DFT results

r²SCAN+U with independent particles and r²SCAN+U's gap, at long wavelengths run on Ge₂VO₆ [C2/c] finished: independent-particle birefringence Δn in the long-wavelength limit = 0.115, index of refraction n(λ → ∞) at the independent-particle level = 2.08
r²SCAN with independent particles and HSE06's gap, at long wavelengths run on Zn5SeS4 [I-4] finished: independent-particle birefringence Δn in the long-wavelength limit = 0.000, index of refraction n(λ → ∞) at the independent-particle level = 2.32
r²SCAN+rVV10 with independent particles and HSE06's gap, at long wavelengths run on Cs2Mg3Te4 [Ibam] finished: independent-particle birefringence Δn in the long-wavelength limit = 0.002, index of refraction n(λ → ∞) at the independent-particle level = 2.18
r²SCAN with independent particles and HSE06's gap, at long wavelengths run on rhombohedral calcium uranate finished: independent-particle birefringence Δn in the long-wavelength limit = 0.026, index of refraction n(λ → ∞) at the independent-particle level = 2.24
r²SCAN+rVV10 with independent particles and HSE06's gap, at long wavelengths run on hexagonal InGaO3 [P63/mmc] finished: independent-particle birefringence Δn in the long-wavelength limit = 0.024, index of refraction n(λ → ∞) at the independent-particle level = 1.94
r²SCAN with independent particles and HSE06's gap, at long wavelengths run on chalcopyrite zinc tin phosphide finished: independent-particle birefringence Δn in the long-wavelength limit = 0.023, index of refraction n(λ → ∞) at the independent-particle level = 3.14
r²SCAN with independent particles and HSE06's gap, at long wavelengths run on KYGeS₄ [P2₁] finished: independent-particle birefringence Δn in the long-wavelength limit = 0.106, index of refraction n(λ → ∞) at the independent-particle level = 2.17
r²SCAN+rVV10 with independent particles and HSE06's gap, at long wavelengths run on CaSn₄Te₅ [R3̄m] finished: independent-particle birefringence Δn in the long-wavelength limit = 0.329, index of refraction n(λ → ∞) at the independent-particle level = 4.99
r²SCAN+U with independent particles and r²SCAN+U's gap, at long wavelengths run on Mn₃MoO₆ [R3̄] finished: independent-particle birefringence Δn in the long-wavelength limit = 0.052, index of refraction n(λ → ∞) at the independent-particle level = 2.82
r²SCAN+U with independent particles and r²SCAN+U's gap, at long wavelengths run on NaCaMnO₄ [Cmcm] finished: independent-particle birefringence Δn in the long-wavelength limit = 0.080, index of refraction n(λ → ∞) at the independent-particle level = 2.03
r²SCAN with independent particles and HSE06's gap, at long wavelengths run on ruarsite (RuAsS) [P2₁/c] finished: independent-particle birefringence Δn in the long-wavelength limit = 0.098, index of refraction n(λ → ∞) at the independent-particle level = 3.86
r²SCAN+U with independent particles and r²SCAN+U's gap, at long wavelengths run on Gd₂W₂O₉ [P2₁/c] finished: independent-particle birefringence Δn in the long-wavelength limit = 0.115, index of refraction n(λ → ∞) at the independent-particle level = 2.28
an independent-particle absorption spectrum (r²SCAN+rVV10, shifted to G0W0's gap) run on chalcopyrite magnesium silicon arsenide [I4̄2d] finished: independent-particle birefringence Δn in the long-wavelength limit = 0.024, difference in optical absorption threshold between polarizations = 0.23 eV, index of refraction n(λ → ∞) at the independent-particle level = 2.85, high-frequency dielectric constant ε∞ in the independent-particle approximation = 8.15, calculated energy of the absorption threshold above the fundamental gap = 0.82 eV
r²SCAN with independent particles and HSE06's gap, at long wavelengths run on Ag₂CdSiTe₄ [I4̄2m] finished: independent-particle birefringence Δn in the long-wavelength limit = 0.064, index of refraction n(λ → ∞) at the independent-particle level = 2.93
r²SCAN with independent particles and HSE06's gap, at long wavelengths run on Mn4Ta2O9 [P-3c1] finished: independent-particle birefringence Δn in the long-wavelength limit = 0.087, index of refraction n(λ → ∞) at the independent-particle level = 2.11